First-principles data

Formula	Space group	Case	Functional	Remark	Result
Rh	Fm-3m	S on Rh's site at the coherent twin boundary on (111)	DFT-r2SCAN	not checked against measurements; a lower structure may be missing	segregation energy at the site closest to the fault plane (negative = bound) -0.094 eV
Pt	Fm-3m	Rh on Pt's site at the top of the slip by 1/6[11-2] on (111)	RPBE on r2SCAN geometries	not checked against measurements	segregation energy at the site closest to the fault plane (negative = bound) 0.025 eV; ΔE_seg (most favorable site near the fault, negative = segregation favored) -0.016 eV
Si	Fd-3m	Ag_i at the (111) ESF, defect charge of +1	r2SCAN (VASP)	not checked against measurements	ΔE_seg (most stable site in or adjacent to the fault, < 0 if bound) -0.225 eV
WSi2	I4/mmm	F_Si at the (110) stacking fault, fault vector 1/4[1-11]	PBEsol on r2SCAN geometries	not checked against measurements; a lower structure may be missing	segregation energy at the site closest to the fault plane (negative = bound) -0.283 eV
single C-for-Sc substitution in the terminating Sc plane of ScSi(010)	-	axes c < a < b, C relaxes off the site	rev-vdW-DF2	this method missed its lab check on pure metals; reference state: run without spin, though it may be magnetic; reference state: metastable, as the impurity lies lower away from the site	impurity segregation energy, E(this site) − E(same site type 4.8 Å deep) -1.40 eV
SiC	P63mc	In on Si's site at the triple Shockley stacking fault (5,3) on (0001), 4H polytype, Zhdanov numbers counted towards the Si face, charge -1	PBEsol on rescaled r2SCAN geometries (VASP)	not checked against measurements; uncertain by about 0.01 eV from the potential step across the fault	segregation energy (on the site nearest the fault plane, negative if bound, from the bulk's hexagonal site, from the side of the polar fault on which the guest's energy is lower) 0.140 eV; segregation energy (on the lowest site near the fault, negative if bound, from the bulk's hexagonal site, from the side of the polar fault on which the guest's energy is lower) 0.059 eV
Ru	P6_3/mmc	iridium on the ruthenium sublattice at the γ_us configuration for (0001) slip by 1/3[1-100]	PBEsol on r2SCAN geometries	not checked against measurements; the reference site may not be converged	segregation energy at the site closest to the fault plane (negative = bound) -0.069 eV
RuAl	Pm-3m	Mg substituting for Al at the unstable stacking fault for [001] slip on the (110) plane	RPBE on r2SCAN geometries	not checked against measurements; the straight path's top, though a path that relaxes sideways is lower	segregation energy at the site closest to the fault plane (negative = bound) -0.151 eV; ΔE_seg (most favorable site near the fault, negative = segregation favored) -0.164 eV